crystal  space group  case  theory  remark  surface energy [J/m2]
(100)-oriented AgSn2Sb3 surface  #9  -  r2SCAN+rVV10  -  0.57
(101)-oriented ZnSi2PN5 surface  #4  -  DFT (r2SCAN)  perhaps lowered by a distortion  1.52
(110)-oriented Pd2Al surface  #225  -  DFT-PBEsol  -  1.59
BiTaO4  Pnna  (010) surface  DFT (r2SCAN)  -  0.73
(21-31)-oriented Ca3La7Ce3N13 surface  #146  -  DFT (r2SCAN)  -  0.82
(001)-oriented MgBe4Se5 surface  #4  -  r2SCAN+rVV10  -  0.58
ZrNi2B2C  I4/mmm  (110) surface, no spin  DFT (r2SCAN)  -  2.11
(110)-oriented TiNb4Al surface  #123  -  DFT (LDA)  -  2.30